We ran a collision-limit estimate on PBE0-D3(BJ) with Lindemann falloff on the gas-phase reaction CH3CHNCH3 → CH3CHNCH2 + H (remark: not checked against measurements) and found that its log₁₀ kub (s⁻¹), upper bound at T = 300 °C and p(N2) = 100 Pa is -15.1.

We ran r2SCAN ΔSCF on r2SCAN+rVV10 geometries on a surface O atom (bonded to Si, and to Hf of the adsorbate; 0.3 Å below the adsorbate-free surface's top heavy atom) beside the adsorbed product of the step O-Hf(OMe)3* + H2O → O-Hf(OH)(OMe)2* + MeOH (earlier: Hf(OMe)4 monomer binds at O-H and loses OMe as MeOH) on α-cristobalite SiO2(101) surface with 4.9 single silanol groups per nm² (adsorbed at an areal density of 0.61/nm²) (remark: its lab check passed, but had no case like this; the product may have lower forms) and found that its O 1s XPS binding energy referred to the vacuum level of the surface before adsorption and calibrated to a single measured peak is 537.00 eV, its XPS chemical shift of O 1s from the substrate component is -0.97 eV, its initial-state term of ΔEB(O 1s) relative to the substrate line is -0.44 eV and its final-state component of the O 1s CLS (referenced to the substrate line) is -0.53 eV.

When anatase TiO2 with 1 Hf for Ti in 8 formula units ((001) film at +2% biaxial strain, space group P2) is calculated with r2SCAN+rVV10 (remark: not checked against measurements), the fraction of O character at the top of the valence band is 0.97 and the Ti contribution to the conduction band minimum is 0.95.

When the gas-phase dissociative ionization e⁻ + Sn(hmds)2 → Sn(hmds)⁺ + hmds + 2 e⁻ (hmds: bis(trimethylsilyl)amido) is calculated with ωB97M-V//ωB97X-D3(BJ) (remark: not checked against measurements), the thermochemical onset at 0 K is 9.12 eV.

We ran HSE06 on hydrogen interstitial (H_i) in amorphous InGaZnO4 (168-atom supercell, sample 5, EF at the CBM, referenced to ½H2) (remark: a learned potential made the glass; not checked against measurements; includes a lasting rearrangement of the glass) and found that its most-stable-site formation energy (charge -1, OH plus two adjacent trapped electrons) is -0.48 eV.

When chlorine at the coincidence-lattice interface of molybdenum (110) with the tantalum-terminated (0001) face of WC-type TaN (area per solute 1.05 nm², supercell with 15:14 surface cells, rotation angle 0.4°, in-plane strains in TaN of 1.4% and -0.7%) is calculated with RPBE (remark: the same calculation in r2SCAN missed its lab check; an idealized interface, with no sites tried inside the TaN), the ΔW_sep per solute atom (Rice-Wang), solute on the TaN fracture surface, negative for embrittlement is -6.18 eV.

When scission of surface-bound Ru(C2H5)(CO) into surface-bound Ru(CO) and C2H5 on Ru(0001) is calculated with optB88-vdW//rev-vdW-DF2 (remark: the same calculation in rev-vdW-DF2 missed its lab check), the activation barrier relative to the adsorbed reactant is 0.54 eV.

When an O atom (bonded to 4 In; 3.05 Å from the defect) at an O vacancy holding two H (charge +2; as one H on metal and a hydroxyl; the missing O was bonded to 4 In and 1 Zn; nearest metals Zn at 2.0 Å, In at 2.3 Å, In at 2.6 Å, In at 2.7 Å and In at 2.8 Å) in amorphous In-Zn oxide (In:Zn = 5:1) is calculated with LAK on r2SCAN geometries (remark: such values missed their lab check; a learned potential made the glass), the ¹⁷O quadrupolar coupling constant C_Q is -1.30 MHz.

When the gas-phase silylation reaction B(CH3)3 + SiH4 → CH3B(CH3)SiH3 + CH4 is calculated with transition-state theory with Eckart tunneling on PBE0-D3(BJ)//ωB97X-D3(BJ) (remark: not checked against measurements), the base-10 logarithm of the limiting high-pressure rate constant k∞ in cm³ molecule⁻¹ s⁻¹ at 100 °C is -28.3, the base-10 logarithm of the limiting high-pressure rate constant k∞ in cm³ molecule⁻¹ s⁻¹ at 200 °C is -25.1, the base-10 logarithm of the limiting high-pressure rate constant k∞ in cm³ molecule⁻¹ s⁻¹ at 300 °C is -23.0 and the base-10 logarithm of the limiting high-pressure rate constant k∞ in cm³ molecule⁻¹ s⁻¹ at 400 °C is -21.4.

When the nucleophilic cleavage by F⁻ of the Si–N bond in the Si(NH2)2F-NHSiH3 cluster model of Si3N4 in aqueous media (no further explicit waters, etchant at 1 mol/L, associative path) is calculated with ωB97M-V/C-PCM//B3LYP-D4 (remark: this method missed its lab check; the change with temperature is unreliable; with so few waters the separated reactants lie too high, so the etchant seems too reactive; ωB97M-V's Si-N barriers are far below those from measured etch rates), the lg(k/s⁻¹) per bond from Eyring theory at 80 °C and c(etchant) = 1 mol/L is -5.6.

When C on O's site in HfO2 (Pca21) (charge +3, spin 1/2, on the O site with 4 Hf at a mean 2.18 Å, about C1 symmetry, nucleus: Hf with 7 O at 2.03 to 2.28 Å, 4.77 Å from the atom with the most spin) is calculated with r2SCAN on HSE06 geometries (remark: the electron may be partly the host's own), the net spin within the atom's Voronoi cell is 0.005 electrons.

We ran HSE06 on nitrogen vacancy near the Si4O5N2/Si(001) interface (0.1 Å from interface 2 in a-Si4O5N2, coordinated by 3 Si) (remark: one site in one model; the defect moves or rebonds away from this site; includes a wider rearrangement of the stack; this method missed its lab check) and found that its Hubbard U of the defect level, U_eff, with q = 0 as the middle charge state is -0.34 eV.

We ran r2SCAN ΔSCF on r2SCAN+rVV10 geometries on a Hf atom (in C9H24HfN3; bonded to 3 N, and to 3 O of the surface) of the adsorbed product of the step Hf(NEtMe)4 → Hf(NEtMe)3* + NEtMe* on clean monoclinic ZrO2(-111) slab (adsorbed at an areal density of 0.75/nm²) (remark: not checked against measurements; the product may have lower forms; less sure for a transition metal in a compound) and found that its Hf 4f7/2 core-level shift with respect to Hf bound to 4 N in gas-phase TEMAH is 1.04 eV, its initial-state part of the Hf 4f7/2 shift (relative to Hf bonded to 4 N in gaseous Hf(NEtMe)4) is 1.94 eV and its final-state (screening) part of the Hf 4f7/2 shift (relative to Hf bonded to 4 N in gaseous Hf(NEtMe)4) is -0.90 eV.

We ran LAK on O interstitial in a TiN(001)/amorphous Al2O3/TiN(001) stack with 5.2 additional O per nm² (9.0 Å off the electrode's outermost plane at interface 2, located in a-Al2O3, 8.6×10¹³ per cm²) (remark: one site in one model) and found that its charge state at the electrode Fermi level is -2 e, its Bader electrons gained by the electrode from the defect is -0.64 and its Bader charge of the O atom is -1.71 e.

When Mo((CH3)3CN)2 adsorbed on Si-terminated hexagonal MoSi2(10-11) is calculated with rev-vdW-DF2, the Bader net charge Q_ads is -1.56 e, the ΔΦ_ads at an area of 1.78 nm² per adsorbate is -1.05 eV and the top harmonic vibrational frequency of the adsorbed species is 3024 cm^-1.

When NH2NH adsorbed on Mo(111) is calculated with r2SCAN+rVV10//rev-vdW-DF2 (remark: the same calculation in rev-vdW-DF2 missed its lab check), the formation energy w.r.t. NH3(g) + H2(g) is -0.16 eV.